| Crystal | System | Functional | Remark | Desorption energy of the gas-phase product [eV] |
|---|---|---|---|---|
| hydroxylated (101) face of α-cristobalite (SiO2) bearing 4.9 Q³ silanols per nm² | etch step (*O)3TiF + HF(g) + H2O(g) → (*O)2TiF2···*OH + H2O(g) (HF adding across the Ti-O back bond, with H2O as the proton's relay; Ti in place of the reacting Si atom), periodic slab with a lateral area of 1.63 nm² | HSE06-D3(BJ)//r²SCAN+rVV10 | not checked against measurements; a better way to the gas may need less | 0.77 |